Calculated properties

We ran G0W0@ωB97X-D3(BJ)//ωB97X-D3(BJ) on gaseous Ru(PhEt)(chd) (name: (1,3-cyclohexadiene)(ethylbenzene)ruthenium) (remark: not checked against measurements) and found that its binding energy of occupied level 25, counted from the highest, with levels of like energy grouped is 20.8 eV, its binding energy of occupied level 26, counted from the highest, with levels of like energy grouped is 22.3 eV, its binding energy of occupied level 27, counted from the highest, with levels of like energy grouped is 23.2 eV, its binding energy of occupied level 28, counted from the highest, with levels of like energy grouped is 23.9 eV, its binding energy of occupied level 29, counted from the highest, with levels of like energy grouped is 25.2 eV and its binding energy of occupied level 30, counted from the highest, with levels of like energy grouped is 26.8 eV. We ran G0W0@ωB97X-D3(BJ)//ωB97X-D3(BJ) on gaseous Co(EtCp)2 (name: bis(ethylcyclopentadienyl)cobalt) (remark: not checked against measurements) and found that its binding energy of occupied level 25, counted from the highest, with levels of like energy grouped is 15.7 eV, its binding energy of occupied level 26, counted from the highest, with levels of like energy grouped is 16.6 eV, its binding energy of occupied level 27, counted from the highest, with levels of like energy grouped is 17.4 eV, its binding energy of occupied level 28, counted from the highest, with levels of like energy grouped is 17.8 eV, its binding energy of occupied level 29, counted from the highest, with levels of like energy grouped is 20.2 eV and its binding energy of occupied level 30, counted from the highest, with levels of like energy grouped is 22.2 eV. We ran G0W0@ωB97X-D3(BJ)//ωB97X-D3(BJ) on gaseous RhCp(C2Me2)(CO) (name: (2-butyne)(carbonyl)(cyclopentadienyl)rhodium) (remark: not checked against measurements) and found that its binding energy of occupied level 25, counted from the highest, with levels of like energy grouped is 26.9 eV and its binding energy of occupied level 26, counted from the highest, with levels of like energy grouped is 33.7 eV. When gaseous Ni(MeCp) (name: (methylcyclopentadienyl)nickel) is calculated with G0W0@ωB97X-D3(BJ)//ωB97X-D3(BJ) (remark: not checked against measurements), the binding energy of occupied level 25, counted from the highest, with levels of like energy grouped is 20.9 eV, the binding energy of occupied level 26, counted from the highest, with levels of like energy grouped is 21.9 eV, the binding energy of occupied level 27, counted from the highest, with levels of like energy grouped is 23.5 eV and the binding energy of occupied level 28, counted from the highest, with levels of like energy grouped is 26.4 eV.